bare Co(0001), C atom (bonded to 3 H and C) of intact adsorbed butanal, coverage 1.19 per nm²; RPBE ΔSCF on r2SCAN+rVV10 geometries (remark: its lab check passed, but had no case like this; the hole is probably overscreened in this small cell; a charge-transfer final state, so the main line may lie higher); BE(C 1s) relative to the Fermi edge with single-line experimental calibration 285.46 eV
clean (0001) surface of β-Si3N4, C atom (bonded to H and 2 C; one of 4 alike) of intact adsorbed ZrCp(NMe2)3, coverage 0.67 per nm²; HSE06 ΔSCF on r2SCAN+rVV10 geometries (remark: its lab check passed, but had no case like this; the surface is metastable, as it has a lower form; partly dissociated, with a bond stretched by over 18%); C 1s binding energy (referenced to the vacuum level of the adsorbate-free surface, calibrated to one measured line) 289.10 eV
(101)-oriented α-cristobalite SiO2 with a single-silanol surface concentration of 4.9 × 10¹⁴ cm⁻², C atom (in C9H24N3O3Zr; bonded to H, N, C and O) of the adsorbed product of the step O-Zr(NEtMe)3* + O3 → O-Zr(NEtMe)2(NMeCHMe-OOOH)* (earlier: Zr(NEtMe)4 binds at O-H and loses NEtMe as HNEtMe), coverage 0.61 per nm²; PBEsol ΔSCF on r2SCAN+rVV10 geometries (remark: its lab check passed, but had no case like this; the product may have lower forms); C 1s binding energy (referenced to the vacuum level of the adsorbate-free surface, calibrated to one measured line) 291.92 eV
TiN(100) (clean surface), C atom (in CH3; bonded to 3 H, and to Ti of the surface; one of 2 alike) of the adsorbed product of the step AlMe2* → AlMe* + Me* (earlier: AlMe3 monomer dissociates at its bond to Me), coverage 0.86 per nm²; PBEsol ΔSCF on r2SCAN+rVV10 geometries (remark: its lab check passed, but had no case like this; the program warned about the relaxation's electronic state; the product may have lower forms); BE(C 1s) relative to the Fermi edge with single-line experimental calibration 282.87 eV